RPBE on r2SCAN geometries gives lithium interstitial in amorphous Ni50Zr50 (largest-void insertion with ionic relaxation, mean of the per-site values) (remark: not checked against measurements; a learned potential made the glass; some hops end in hardly any well) a solution energy at the easiest hop's saddle (against bulk Li) of 1.43 eV.
r²SCAN gives bismuth interstitial in amorphous Ru72B28 (largest-void insertion with ionic relaxation, mean of the per-site values) (remark: not checked against measurements; a learned potential made the glass; some hops end in hardly any well) a solution energy at the easiest hop's saddle (against bulk Bi) of 4.95 eV.
PBEsol on r2SCAN geometries gives lanthanum interstitial in amorphous TiN (largest-void insertion with ionic relaxation, mean of the per-site values) (remark: the same calculation in r2SCAN missed its lab check; a learned potential made the glass; an estimate, as the glass settled further at some sites; single hops understate the barrier to diffusion) a solution energy at the easiest hop's saddle (against bulk La) of 2.38 eV.
r²SCAN gives zinc interstitial in amorphous Ru80P20 (largest-void insertion with ionic relaxation, mean of the per-site values) (remark: not checked against measurements; a learned potential made the glass; some hops end in hardly any well) a solution energy at the easiest hop's saddle (against bulk Zn) of 1.78 eV.
PBEsol on r2SCAN geometries predicts that an extra Ag atom in amorphous TaC (relaxed from the largest voids, mean over sites) (remark: the same calculation in r2SCAN missed its lab check; a learned potential made the glass; other atoms move most in some hops; an estimate, as the glass settled further at some sites; the glass settled further at some sites; some hops don't start from their lowest state; single hops understate the barrier to diffusion) has a solution energy at the easiest hop's saddle (against bulk Ag) of 2.31 eV.
PBEsol on r2SCAN geometries gives tin interstitial in amorphous Ni50Ta50 (largest-void insertion with ionic relaxation, mean of the per-site values) (remark: not checked against measurements; a learned potential made the glass; some hops end in hardly any well) a solution energy at the easiest hop's saddle (against bulk Sn) of 2.41 eV.
PBEsol on r2SCAN geometries predicts that zinc interstitial in amorphous Ru50Ta50 (largest-void insertion with ionic relaxation, mean of the per-site values) (remark: not checked against measurements; a learned potential made the glass; some hops end in hardly any well) has a solution energy at the easiest hop's saddle (against bulk Zn) of 1.53 eV.
PBEsol on r2SCAN geometries gives bismuth interstitial in amorphous Cu50Ta50 (largest-void insertion with ionic relaxation, mean of the per-site values) (remark: not checked against measurements; a learned potential made the glass; other atoms move most in some hops) a solution energy at the easiest hop's saddle (against bulk Bi) of 2.68 eV.
PBEsol on r2SCAN geometries predicts that copper interstitial in amorphous NbN (largest-void insertion with ionic relaxation, mean of the per-site values) (remark: the same calculation in r2SCAN missed its lab check; a learned potential made the glass; an estimate, as the glass settled further at some sites; the glass settled further at some sites; single hops understate the barrier to diffusion) has a solution energy at the easiest hop's saddle (against bulk Cu) of 2.66 eV.